compound, system, functional, shorter reacting Ti-Cl distance at the transition state [Å], d_long(Ti-Cl) of the reacting pairs at the TS [Å], distance between the two reacting titanium atoms at the transition state [Å]
clean TiN(100), "reaction TiCl4 → TiCl3* + Cl* at a full inhibitor layer of bis(dimethylamino)dimethylsilane (bound by SiMe2(NMe2)2 → SiC4H12N* + C2H6N*; 1.1 per nm²), 1.78 nm² supercell", r2SCAN+rVV10, 2.78, 3.17, 3.09